bare Pt(111), surface Pt atom (bonded to 9 Pt, and to Cl of the adsorbate; level with the adsorbate-free surface's top heavy atom) beside reacted SiHCl3 (split into Cl3Si (on Pt) and H (on Pt)), coverage 0.94 per nm² by r²SCAN ΔSCF on r²SCAN+rVV10 geometries (remark: its lab check passed, but had no case like this; other products may be lower) -> core-level Pt 4f7/2 binding energy (from the Fermi level, calibrated to one measured line) 70.86 eV, core-level Pt 4f7/2 binding-energy shift (relative to the substrate's own line) -0.20 eV, initial-state part of the Pt 4f7/2 shift (relative to the substrate's own line) -0.26 eV, final-state (screening) part of the Pt 4f7/2 shift (relative to the substrate's own line) 0.06 eV